When the reaction Mo(cht)(CO)2* + H2 → Mo(cht)(CO)(H2)* + CO on Si(100)-(2×1), with one H on each dimer atom, carrying the product of Mo(cht)(CO)3 → Mo(cht)(CO)2* + CO (1.18 nm² cell) is calculated with optB88-vdW//r2SCAN+rVV10 (remark: not checked against measurements), the adsorbed-product state energy with respect to the isolated reactants is 1.19 eV, the ΔE, separated reactants → separated products is 1.41 eV and the by-product desorption energy is 0.22 eV. We ran transition-state theory on r2SCAN+rVV10 on the reaction [C2H5O]* + Mo(cht)(CO)3 → [C2H5O]Mo(cht)(CO)2* + CO (Mo(cht)(CO)3 = tricarbonyl(cycloheptatriene)molybdenum) at a full inhibitor layer of ethanol (bound by EtOH → C2H5O* + ½ H2; 6.7 per nm²) on bare W(110) slab (1.48 nm² cell, gas at 10 Pa) (remark: not checked against measurements; from a constrained structure, not a true saddle; with estimated vibrations) and found that its log10 of the prefactor of the reaction from the adsorbed state in s⁻¹ at 250 °C is 9.4 and its log10 of the rate constant from the adsorbed state in s⁻¹ at 250 °C is -33.0. We ran rev-vdW-DF2//r2SCAN+rVV10 on bis(cyclopentadienyl)cobalt adsorbed on a full inhibitor layer of acetylacetone (enol) (bound by Hacac → C5H7O2* + ½ H2; 2.5 per nm²) on bare Ru(0001) slab (1.57 nm² cell) (remark: not checked against measurements) and found that its E_ads of the molecule (negative = bound) is -0.90 eV. We ran r2SCAN+rVV10 on the reaction O-[C3H9Si]* + Cu(hfac)2 → O-Cu(hfac)* + [C3H9Si]hfac (Cu(hfac)2 = bis(hexafluoroacetylacetonato)copper) at a full inhibitor layer of (dimethylamino)trimethylsilane (bound by SiMe3(NMe2) + H* → SiC3H9* + C2H7N; 2.8 per nm²), less one molecule per cell, on a-SiO2 (4.1 OH/nm²) (1.45 nm² cell) (remark: not checked against measurements; from a constrained structure, not a true saddle; one patch of a glass that a learned potential made; the slab has a lower form) and found that its apparent activation energy relative to the separated reactants is 1.09 eV and its activation energy E_a referenced to the adsorbed state is 2.10 eV. When an inhibitor layer of aniline (bound by aniline + OH* → C6H6N* + H2O) on GaN(0001) with 0.75 ML OH + 0.25 ML H2O on the surface Ga atoms (1.05 nm² cell, 1.0 molecules per nm²) is calculated with r2SCAN+rVV10 (remark: sensitive to the site; some protons have moved; the slab has a lower form; this layer may not form), the fractional surface coverage by the molecules' van der Waals spheres is 0.29, the largest gap diameter is 6.8 Å and the average layer height above the surface, taken at the molecules' uppermost atoms is 4.5 Å. We ran r2SCAN+rVV10 on the reaction [C2H5S]* + Ru(EtCp)2 → EtCp* + [C2H5S]Ru(EtCp) (Ru(EtCp)2 = bis(ethylcyclopentadienyl)ruthenium) at a full inhibitor layer of diethyl sulfide (bound by Et2S → C2H5S* + C2H5*; 2.2 per nm²) on bare TiN(100) surface (1.78 nm² cell) (remark: an unconfirmed saddle) and found that its Bader partial charge on the reacting Ti atom in the transition-state structure is 1.93 e, its Bader partial charge on the reacting S atom in the transition-state structure is -0.52 e and its Bader partial charge on the reacting Ru atom in the transition-state structure is 0.72 e. When the reaction C2H5O* → C2H4O + H* at a full inhibitor layer of ethanol (bound by EtOH → C2H5O* + H*; 5.1 per nm²) on bare (001) face of TiSi2 in the C54 structure (Strukturbericht notation) (1.57 nm² cell) is calculated with transition-state theory on optB88-vdW//r2SCAN+rVV10 (remark: r2SCAN+rVV10 missed its lab check on layers' densities and losses; a lower path may exist; the slab has a lower form; with estimated vibrations), the log10 of the forward rate coefficient in s⁻¹ at 250 °C is -2.9. We ran transition-state theory on HSE06-D3(BJ)//r2SCAN+rVV10 on the reaction [C6H5O]* + HfCl4 → Cl* + [C6H5O]HfCl3 at a full inhibitor layer of phenol (bound by phenol → C6H5O* + H*; 1.7 per nm²) on NH2/NH-terminated amorphous Si3N4 (4.3 NH2/nm², 4.3 NH/nm²) (1.16 nm² cell, gas at 10 Pa) (remark: not checked against measurements; its edge-sharing tetrahedra may be unusually reactive; one patch of a glass that a learned potential made; the slab has a lower form; with estimated vibrations) and found that its log10 of the net rate per site in s⁻¹ at 150 °C, for this reaction in the absence of competing ones is -12.6, its log10 of the net rate per site in s⁻¹ at 250 °C, for this reaction in the absence of competing ones is -7.7 and its log10 of the net rate per site in s⁻¹ at 350 °C, for this reaction in the absence of competing ones is -4.3. When the reaction Ru(chd)(CO)2* + H2 → RuH(chd)(CO)2* + H* (with that H on an atom that held the fragment) on amorphous MoO3 with 4.1 OH per nm² (a model of molybdenum's native oxide), carrying the product of Ru(chd)(CO)3 → Ru(chd)(CO)2* + CO (1.46 nm² cell, gas at 10 Pa) is calculated with transition-state theory on HSE06-D3(BJ)//r2SCAN+rVV10 (remark: not checked against measurements; a spin crossing wasn't calculated; its electronic state is in doubt; one patch of a glass that a learned potential made; the precursor's own reaction is doubtful; the product can fall back, so it assumes a further step that takes 1 s), the log10 of the net rate per site in s⁻¹ at 150 °C, for this reaction in the absence of competing ones is 0.1, the log10 of the net rate per site in s⁻¹ at 250 °C, for this reaction in the absence of competing ones is -0.1, the log10 of the net rate per site in s⁻¹ at 350 °C, for this reaction in the absence of competing ones is -1.6 and the log10 of the net rate per site in s⁻¹ at 450 °C, for this reaction in the absence of competing ones is -2.8. We ran r2SCAN+rVV10 on the reaction O-H* + HfCpCl3 → O-Hf(C5H5)Cl2* + HCl (HfCpCl3 = trichloro(cyclopentadienyl)hafnium) at a full inhibitor layer of aniline (bound by aniline + OH* → C6H6N* + H2O; 4.2 per nm²) on amorphous HfO2 with 6.7 OH per nm² (1.19 nm² cell) (remark: not checked against measurements; a higher saddle may lie on the way; from a constrained structure, not a true saddle; one patch of a glass that a learned potential made; the products lie above the transition state) and found that its apparent activation energy relative to the separated reactants is 1.91 eV and its ΔE‡ shift of the TS level by the inhibitor (inhibited − uninhibited, best site on each) is 3.12 eV. When Mo(CO)6 adsorbed on a full inhibitor layer of butyltrihydroxysilane (bound by Si(nBu)(OH)3 → SiC4H11O3* + ½ H2; 5.2 per nm²), less one molecule per cell, on bare Mo(110) slab (1.54 nm² cell) is calculated with transition-state theory on r2SCAN+rVV10 (remark: not checked against measurements; the reference layer relaxed to a lower form; with estimated vibrations), the activation energy for molecular desorption from the Arrhenius equation at 250 °C is 0.35 eV, the log10 of the pre-exponential for desorption of the adsorbed molecule without reaction, in s⁻¹, at 250 °C is 16.4, the decadic logarithm of the molecular desorption rate constant in s⁻¹ at 150 °C is 12.2 and the decadic logarithm of the molecular desorption rate constant in s⁻¹ at 250 °C is 13.0. We ran r2SCAN+rVV10 on (cyclopentadienyl)indium adsorbed on a full inhibitor layer of (dimethylamino)trimethylsilane (bound by SiMe3(NMe2) + H* → SiC3H9* + C2H7N; 2.7 per nm²), less one molecule per cell, on amorphous Al2O3 with 7.2 OH per nm² (1.11 nm² cell) (remark: not checked against measurements; one patch of a glass that a learned potential made; the slab has a lower form) and found that its E_ads of the molecule (negative = bound) is -0.87 eV. We ran transition-state theory on optB88-vdW//r2SCAN+rVV10 on bis(ethylcyclopentadienyl)ruthenium adsorbed on a full inhibitor layer of aniline (bound by aniline → C6H6N* + H*; 2.7 per nm²), less one molecule per cell, on bare NiSi(010), in the setting Pnma, whose b is the shortest axis (1.13 nm² cell, gas at 10 Pa) (remark: not checked against measurements; crowded by its periodic images; the slab has a lower form; with estimated vibrations) and found that its log10(equilibrium coverage) of the molecularly adsorbed species at 250 °C, as a fraction of sites and with reactions neglected is -0.9. When the reaction Mo(PhEt)(PhEt·H)* + H2 → Mo(PhEt·H)(H2)* + PhEt (with the co-reactant's H-H bond parted) on a-TiO2 (4.1 OH/nm²) bearing O-Mo(PhEt)(PhEt·H)* formed by O-H* + Mo(PhEt)2 → O-Mo(PhEt)(PhEt·H)* (1.46 nm² cell) is calculated with rev-vdW-DF2//r2SCAN+rVV10 (remark: not checked against measurements; a higher saddle may lie on the way; a lower path may exist; an unconfirmed saddle; its electronic state is in doubt; one patch of a glass that a learned potential made; the precursor's own reaction is doubtful), the activation energy E_a referenced to the adsorbed state is 1.39 eV and the apparent activation energy relative to the separated reactants is 1.30 eV. We ran transition-state theory on rev-vdW-DF2//r2SCAN+rVV10 on the reaction [C6H6N]* + Ru(tmm)(CO)3 → [C6H6N]Ru(tmm)(CO)2* + CO (Ru(tmm)(CO)3 = tricarbonyl(trimethylenemethane)ruthenium) at a full inhibitor layer of aniline (bound by aniline → C6H6N* + H*; 3.6 per nm²) on pristine Si–Co–Si trilayer-terminated CoSi2(111) (1.10 nm² cell, gas at 10 Pa) (remark: not checked against measurements; from a constrained structure, not a true saddle; with estimated vibrations) and found that its log10 of the rate constant from the adsorbed state in s⁻¹ at 250 °C is -40.1. When the reaction Ru(C5H5)* + H2 → RuH(C5H5)* + H* (with that H on an atom that held the fragment) on amorphous Ta2O5 (4.7 OH/nm²) after O-H* + RuCp2 → O-Ru(C5H5)* + CpH (1.27 nm² cell, gas at 10 Pa) is calculated with transition-state theory on optB88-vdW//r2SCAN+rVV10 (remark: not checked against measurements; a bond of the adsorbed molecule is much longer than in the gas; one patch of a glass that a learned potential made; the adsorbed and transition states count from slightly different forms of the surface; the slab has a lower form), the E_a(from adsorbed state, 250 °C) in the Arrhenius rate law is 1.17 eV, the log10 of the rate constant from the adsorbed state in s⁻¹ at 250 °C is 1.7 and the log10(r_fwd / s⁻¹) per site at 250 °C, reverse reaction neglected is -5.8. We ran r2SCAN+rVV10 on the reaction Ru(EtCp)(dmpd) → C14H19Ru* + H* (by C-H scission; Ru(EtCp)(dmpd) = (2,4-dimethylpentadienyl)(ethylcyclopentadienyl)ruthenium) at a full inhibitor layer of 3-hexyne (bound by hexyne → C6H9* + ½ H2; 2.7 per nm²) on bare Cu(111) slab (1.48 nm² cell) (remark: an unconfirmed saddle; the inhibitors move aside, over an unknown barrier) and found that its Bader partial charge on the reacting Cu atom in the transition-state structure is 0.06 e, its Bader partial charge on the reacting C atom in the transition-state structure is -0.01 e and its Bader partial charge on the reacting H atom in the transition-state structure is -0.22 e. When H2 adsorbed on a full inhibitor layer of 3-hexyne (bound by hexyne → C6H9* + ½ H2; 3.4 per nm²) on bare Co(0001) slab (1.47 nm² cell, gas at 10 Pa) is calculated with transition-state theory on rev-vdW-DF2//r2SCAN+rVV10 (remark: r2SCAN+rVV10 missed its lab check on layers' densities and losses), the log10(equilibrium coverage) of the molecularly adsorbed species at 250 °C, as a fraction of sites and with reactions neglected is -7.0. When the reaction Mo(NMe2)3* + H2 → MoH(NMe2)2* + HNMe2 (with further changes of bonds) on hydroxylated monoclinic ZrO2(-111), with 4.5 bridging OH per nm², carrying the product of O-H* + Mo(NMe2)4 → O-Mo(NMe2)3* + HNMe2 (1.33 nm² cell) is calculated with rev-vdW-DF2//r2SCAN+rVV10 (remark: not checked against measurements; other bonds change too; the precursor's own reaction is doubtful), the ΔE, separated reactants → separated products is 0.73 eV. We ran transition-state theory on rev-vdW-DF2//r2SCAN+rVV10 on the reaction Ge-H* + MoO2Cl2 → Ge-MoO2Cl* + HCl on Si0.5Ge0.5(100)(2×1) at 1 ML H coverage (one H on each dimer atom) (1.22 nm² cell, gas at 10 Pa) (remark: this method missed its lab check on sticking probabilities; one random arrangement of the alloy; with estimated vibrations) and found that its log10 of the net rate per site in s⁻¹ at 150 °C, for this reaction in the absence of competing ones is -8.1, its log10 of the net rate per site in s⁻¹ at 250 °C, for this reaction in the absence of competing ones is -6.6, its log10 of the net rate per site in s⁻¹ at 350 °C, for this reaction in the absence of competing ones is -5.4 and its log10 of the net rate per site in s⁻¹ at 450 °C, for this reaction in the absence of competing ones is -4.6. When tetrakis(dimethylamido)hafnium adsorbed on bare Rh(111) (0.99 nm² cell) is calculated with r2SCAN+rVV10 (remark: crowded by its periodic images; r2SCAN+rVV10's magnetism here may be an artefact), the Δμ per cell on adsorption (positive for positive end outward) is 1.01 e Å, the work function change upon adsorption is -1.87 eV, the ZPE correction to the adsorption energy is 0.05 eV and the ΔS_ads (harmonic, 250 °C, 1 bar) is -301 J/(mol K). We ran transition-state theory on optB88-vdW//r2SCAN+rVV10 on the reaction Mo(PhEt)2 → C16H19Mo* + H* (by C-H scission, with the H going to the surface's N; Mo(PhEt)2 = bis(ethylbenzene)molybdenum) on bare TaN(100) (cubic, distorted) (1.54 nm² cell, gas at 10 Pa) (remark: r2SCAN+rVV10 missed its lab check on sticking probabilities; a higher saddle may lie on the way; a structure isn't fully relaxed; its electronic state is in doubt; the adsorbed molecule has a nearly broken bond; the ideal slab's distortion is peculiar to this cell; the product can fall back, so it assumes a further step that takes 1 s; with estimated vibrations) and found that its log10 of the net rate per site in s⁻¹ at 150 °C, for this reaction in the absence of competing ones is 0.8, its log10 of the net rate per site in s⁻¹ at 250 °C, for this reaction in the absence of competing ones is -0.5, its log10 of the net rate per site in s⁻¹ at 350 °C, for this reaction in the absence of competing ones is -2.7 and its log10 of the net rate per site in s⁻¹ at 450 °C, for this reaction in the absence of competing ones is -4.3. We ran transition-state theory on HSE06-D3(BJ)//r2SCAN+rVV10 (no better than guessing on published processes) on the initial uptake of GeCl4 with no inhibitor on Si0.5Ge0.5(100)-(2×1), with one Cl on each dimer atom versus amorphous SiO2 with 4.1 OH per nm² (precursor at 10 Pa) (remark: r2SCAN+rVV10 missed its lab check on sticking probabilities; first steps on ideal surfaces, not a film's selectivity; one patch of a glass that a learned potential made; the limits are for a further step that takes 1 s or no time; the reference surface relaxed to a lower form; the slab has a lower form; this approach missed its lab check on selectivity; uptake on Cl-terminated SiGe may be too low; uptake on SiO2 may be too high) and found that its lower limit of [log10 R_uptake(Cl-terminated SiGe) − log10 R_uptake(SiO2)] at 500 °C is -14.5, its lower limit of [log10 R_uptake(Cl-terminated SiGe) − log10 R_uptake(SiO2)] at 600 °C is -14.3, its log10 uptake rate ratio (Cl-terminated SiGe over SiO2, 500 °C, upper bound) is -13.3 and its log10 uptake rate ratio (Cl-terminated SiGe over SiO2, 600 °C, upper bound) is -11.7. We ran transition-state theory on optB88-vdW//r2SCAN+rVV10 on the reaction Ru(PhEt)(Et-chd) → Ru(PhEt)* + Et-chd (Ru(PhEt)(Et-chd) = (1-ethyl-1,4-cyclohexadiene)(ethylbenzene)ruthenium) on H/4H-SiC(0001) (one H on every first-layer Si) (0.98 nm² cell, gas at 10 Pa) (remark: r2SCAN+rVV10 missed its lab check on sticking probabilities; a lower path may exist; a structure isn't fully relaxed; crowded by its periodic images; on the hexagonally stacked one of this polytype's two terraces; the saddle may be that of another motion) and found that its log10 of the net rate per site in s⁻¹ at 150 °C, for this reaction in the absence of competing ones is -9.5, its log10 of the net rate per site in s⁻¹ at 250 °C, for this reaction in the absence of competing ones is -7.8, its log10 of the net rate per site in s⁻¹ at 350 °C, for this reaction in the absence of competing ones is -6.5 and its log10 of the net rate per site in s⁻¹ at 450 °C, for this reaction in the absence of competing ones is -5.6. When the reaction HfCl4 → HfCl3* + Cl* at a full inhibitor layer of butanethiol (bound by BuSH + OH* → C4H9S* + H2O; 5.5 per nm²), less one molecule per cell, on hydroxylated wurtzite ZnO(0001), with 5.6 bridging OH per nm² (1.44 nm² cell) is calculated with r2SCAN+rVV10 (remark: not checked against measurements; in the adsorbed product the ligand only bridges to the surface; other bonds change too; the polar slab has an unscreened field), the adsorbed-product state energy with respect to the isolated reactants is -1.41 eV.